Simulation summary

| Formula | Space group | System | Method | Remark | Result |
|---|---|---|---|---|---|
| TlCuO | I41/a, tetragonal | temperature: 300 | r²SCAN+U | - | r2SCAN+U Boltzmann-transport lattice thermal conductivity κl along the highest-κ direction at room temperature 0.41 W/(m K); directionally averaged isotopically pure lattice thermal conductivity κ_lat at room temperature from the Boltzmann transport equation with r²SCAN+U 0.38 W/(m K); relative weight of four-phonon processes in the scattering of heat-conducting phonons at room temperature (r2SCAN+U Boltzmann transport) 30.8 %; thermal-conductivity-weighted median phonon mean free path Λ50 at room temperature (Boltzmann transport, r2SCAN with Hubbard U) 2.0 nm; a-axis lattice thermal conductivity κ_lat at room temperature (r2SCAN+U, phonon BTE) 0.37 W/(m K); r2SCAN+U phonon thermal conductivity in the b direction at room temperature from the Boltzmann transport equation 0.37 W/(m K) |
| WMoO4 | Cmmm, orthorhombic | temperature: 300 | r²SCAN+U | without scattering by spins | r2SCAN+U Boltzmann-transport lattice thermal conductivity κl along the highest-κ direction at room temperature 66.56 W/(m K); directionally averaged isotopically pure lattice thermal conductivity κ_lat at room temperature from the Boltzmann transport equation with r²SCAN+U 41.22 W/(m K); a-axis lattice thermal conductivity κ_lat at room temperature (r2SCAN+U, phonon BTE) 25.76 W/(m K); r2SCAN+U phonon thermal conductivity in the b direction at room temperature from the Boltzmann transport equation 27.48 W/(m K); κL along c at room temperature (r2SCAN+U, phonon BTE) 66.56 W/(m K) |
| NaCuO | I4/mmm, tetragonal | temperature: 300 | r²SCAN+U | - | r2SCAN+U Boltzmann-transport lattice thermal conductivity κl along the highest-κ direction at room temperature 5.37 W/(m K); directionally averaged isotopically pure lattice thermal conductivity κ_lat at room temperature from the Boltzmann transport equation with r²SCAN+U 5.39 W/(m K); relative weight of four-phonon processes in the scattering of heat-conducting phonons at room temperature (r2SCAN+U Boltzmann transport) 10.0 %; thermal-conductivity-weighted median phonon mean free path Λ50 at room temperature (Boltzmann transport, r2SCAN with Hubbard U) 25.3 nm; a-axis lattice thermal conductivity κ_lat at room temperature (r2SCAN+U, phonon BTE) 5.37 W/(m K); r2SCAN+U phonon thermal conductivity in the b direction at room temperature from the Boltzmann transport equation 5.37 W/(m K) |
| delafossite CuRhO2 | - | temperature: 300 | r²SCAN+U | - | r2SCAN+U Boltzmann-transport lattice thermal conductivity κl along the highest-κ direction at room temperature 76.39 W/(m K); directionally averaged isotopically pure lattice thermal conductivity κ_lat at room temperature from the Boltzmann transport equation with r²SCAN+U 75.46 W/(m K); relative weight of four-phonon processes in the scattering of heat-conducting phonons at room temperature (r2SCAN+U Boltzmann transport) 20.8 %; thermal-conductivity-weighted median phonon mean free path Λ50 at room temperature (Boltzmann transport, r2SCAN with Hubbard U) 82.4 nm; a-axis lattice thermal conductivity κ_lat at room temperature (r2SCAN+U, phonon BTE) 76.39 W/(m K); r2SCAN+U phonon thermal conductivity in the b direction at room temperature from the Boltzmann transport equation 76.39 W/(m K) |
| FeAl2O4 | I41/amd | temperature: 300 | r²SCAN+U | without scattering by spins | r2SCAN+U Boltzmann-transport lattice thermal conductivity κl along the highest-κ direction at room temperature 15.49 W/(m K); directionally averaged isotopically pure lattice thermal conductivity κ_lat at room temperature from the Boltzmann transport equation with r²SCAN+U 14.91 W/(m K); a-axis lattice thermal conductivity κ_lat at room temperature (r2SCAN+U, phonon BTE) 15.49 W/(m K); r2SCAN+U phonon thermal conductivity in the b direction at room temperature from the Boltzmann transport equation 15.49 W/(m K); κL along c at room temperature (r2SCAN+U, phonon BTE) 13.59 W/(m K) |
| Na2Ni5O10 | C2/m, monoclinic | temperature: 300 | r²SCAN+U | without scattering by spins | r2SCAN+U Boltzmann-transport lattice thermal conductivity κl along the highest-κ direction at room temperature 14.46 W/(m K); directionally averaged isotopically pure lattice thermal conductivity κ_lat at room temperature from the Boltzmann transport equation with r²SCAN+U 9.78 W/(m K); a-axis lattice thermal conductivity κ_lat at room temperature (r2SCAN+U, phonon BTE) 14.44 W/(m K); r2SCAN+U phonon thermal conductivity in the b direction at room temperature from the Boltzmann transport equation 12.86 W/(m K); κL along c at room temperature (r2SCAN+U, phonon BTE) 3.00 W/(m K) |
| KMn2FeO6 | C2/m, monoclinic | temperature: 300 | r²SCAN+U | without scattering by spins | r2SCAN+U Boltzmann-transport lattice thermal conductivity κl along the highest-κ direction at room temperature 15.30 W/(m K); directionally averaged isotopically pure lattice thermal conductivity κ_lat at room temperature from the Boltzmann transport equation with r²SCAN+U 10.82 W/(m K); a-axis lattice thermal conductivity κ_lat at room temperature (r2SCAN+U, phonon BTE) 15.30 W/(m K); r2SCAN+U phonon thermal conductivity in the b direction at room temperature from the Boltzmann transport equation 15.29 W/(m K); κL along c at room temperature (r2SCAN+U, phonon BTE) 2.67 W/(m K) |
| KCuRh2O4 | P-3m1, trigonal | temperature: 300 | r²SCAN+U | - | r2SCAN+U Boltzmann-transport lattice thermal conductivity κl along the highest-κ direction at room temperature 49.26 W/(m K); directionally averaged isotopically pure lattice thermal conductivity κ_lat at room temperature from the Boltzmann transport equation with r²SCAN+U 39.10 W/(m K); relative weight of four-phonon processes in the scattering of heat-conducting phonons at room temperature (r2SCAN+U Boltzmann transport) 13.1 %; thermal-conductivity-weighted median phonon mean free path Λ50 at room temperature (Boltzmann transport, r2SCAN with Hubbard U) 52.1 nm; a-axis lattice thermal conductivity κ_lat at room temperature (r2SCAN+U, phonon BTE) 49.26 W/(m K); r2SCAN+U phonon thermal conductivity in the b direction at room temperature from the Boltzmann transport equation 49.26 W/(m K) |
| V2O3F2 | C2/m | temperature: 300 | r²SCAN+U+rVV10 | without scattering by spins | r2SCAN+U Boltzmann-transport lattice thermal conductivity κl along the highest-κ direction at room temperature 10.66 W/(m K); directionally averaged isotopically pure lattice thermal conductivity κ_lat at room temperature from the Boltzmann transport equation with r²SCAN+U 5.48 W/(m K); a-axis lattice thermal conductivity κ_lat at room temperature (r2SCAN+U, phonon BTE) 4.36 W/(m K); r2SCAN+U phonon thermal conductivity in the b direction at room temperature from the Boltzmann transport equation 10.66 W/(m K); κL along c at room temperature (r2SCAN+U, phonon BTE) 3.11 W/(m K) |
| K2Ti4O9 (potassium tetratitanate) | C2/c, monoclinic | temperature: 300 | r²SCAN+U | - | r2SCAN+U Boltzmann-transport lattice thermal conductivity κl along the highest-κ direction at room temperature 2.16 W/(m K); directionally averaged isotopically pure lattice thermal conductivity κ_lat at room temperature from the Boltzmann transport equation with r²SCAN+U 1.43 W/(m K); relative weight of four-phonon processes in the scattering of heat-conducting phonons at room temperature (r2SCAN+U Boltzmann transport) 14.0 %; thermal-conductivity-weighted median phonon mean free path Λ50 at room temperature (Boltzmann transport, r2SCAN with Hubbard U) 2.6 nm; a-axis lattice thermal conductivity κ_lat at room temperature (r2SCAN+U, phonon BTE) 1.97 W/(m K); r2SCAN+U phonon thermal conductivity in the b direction at room temperature from the Boltzmann transport equation 0.55 W/(m K) |
| CuBe3CoO5 | R3m, rhombohedral | temperature: 300 | r²SCAN+U | - | r2SCAN+U Boltzmann-transport lattice thermal conductivity κl along the highest-κ direction at room temperature 152.51 W/(m K); directionally averaged isotopically pure lattice thermal conductivity κ_lat at room temperature from the Boltzmann transport equation with r²SCAN+U 118.42 W/(m K); relative weight of four-phonon processes in the scattering of heat-conducting phonons at room temperature (r2SCAN+U Boltzmann transport) 4.8 %; thermal-conductivity-weighted median phonon mean free path Λ50 at room temperature (Boltzmann transport, r2SCAN with Hubbard U) 78.2 nm; a-axis lattice thermal conductivity κ_lat at room temperature (r2SCAN+U, phonon BTE) 152.51 W/(m K); r2SCAN+U phonon thermal conductivity in the b direction at room temperature from the Boltzmann transport equation 152.51 W/(m K) |
| CrIr2V3O12 | Imm2, orthorhombic | temperature: 300, grain: 50 | r²SCAN+U | without scattering by spins | r2SCAN+U Boltzmann-transport lattice thermal conductivity κl along the highest-κ direction at room temperature 19.41 W/(m K); directionally averaged isotopically pure lattice thermal conductivity κ_lat at room temperature from the Boltzmann transport equation with r²SCAN+U 16.49 W/(m K); a-axis lattice thermal conductivity κ_lat at room temperature (r2SCAN+U, phonon BTE) 14.63 W/(m K); r2SCAN+U phonon thermal conductivity in the b direction at room temperature from the Boltzmann transport equation 19.41 W/(m K); κL along c at room temperature (r2SCAN+U, phonon BTE) 15.32 W/(m K) |